{"formula": "Na₃CePa₂Te₆", "sg": "No. 12", "xc": "r2SCAN+rVV10", "mean Bader effective charge Q_B of Na [e]": 0.85, "mean Bader effective charge Q_B of Ce [e]": 1.60, "mean Bader effective charge Q_B of Pa [e]": 1.78, "mean Bader effective charge Q_B of Te [e]": -1.29}
{"formula": "Cu₇Ag", "sg": "No. 65", "xc": "r2SCAN meta-GGA", "volume [Å3/atom]": 12.2}